Calculated properties

With r2SCAN meta-GGA, we obtain for Pd5Cu2Au (space group I4/mmm) an elastic constant (C11) of 264 GPa, an elastic constant (C12) of 108 GPa, an elastic constant (C13) of 158 GPa, an elastic constant (C33) of 211 GPa, an elastic constant (C44) of 76.0 GPa and an elastic constant (C66) of 23.7 GPa.
With r2SCAN meta-GGA, we obtain for Y2Pd3AgGe4 (space group No. 115) a permittivity at 633 nm (ε1) of -5.9 and a permittivity at 633 nm (ε2) of 13.
Calculations on RbCuSe4 (space group No. 19) with r²SCAN+rVV10 yield a formation energy of -0.5 eV per atom.
Calculations on Tl2Pu2TiS6 (space group C2/m) with r²SCAN+rVV10 yield a calculated band gap of 0.1 eV.
Calculations on Fr2RbScCl6 (space group No. 225) with r²SCAN+rVV10 yield a distance to the next valence band of 0.00 eV.
With r2SCAN meta-GGA, we obtain for LaAl8 (space group No. 139) a bulk modulus of 66 GPa.
Calculations on cotunnite-type SrH2 (space group Pnma) with r2SCAN meta-GGA yield a bulk over shear modulus of 1.48, a longitudinal sound speed of 4.73 km/s, a transverse sound speed of 2.82 km/s, a mean sound speed of 3.12 km/s, a Debye temperature of 378 K and a minimum lattice thermal conductivity of 0.96 W/(m K).
With r²SCAN+U, we obtain for Li4FeTeO6 (space group No. 5) a mean Bader basin volume (Li) of 3.1 Å³, a mean Bader basin volume (Fe) of 9.3 Å³, a mean Bader basin volume (Te) of 8.3 Å³ and a mean Bader basin volume (O) of 14.0 Å³.
With HSE06 hybrid DFT, we obtain for LaIrPdP2 (space group No. 129) a calculated band gap with spin-orbit coupling of 0.00 eV.
Calculations on MgIr2Ga2 (space group P4/mbm) with r2SCAN meta-GGA (remark: elastically unstable) yield a density of 12.1 g/cm³.
Calculations on TaV2Se6 (space group No. 12) with HSE06 hybrid DFT yield a calculated band gap of 0.0 eV.
With HSE06 hybrid DFT, we obtain for Li3CaCrN3 (space group No. 148) a calculated least direct gap of 1.90 eV.